{"formula": "scheelite-type BaWO4", "xc": "PBEsol", "static ε_r": 9.4, "measured": "static permittivity = 8.2 (ceramic, microwave frequency, sintered)"}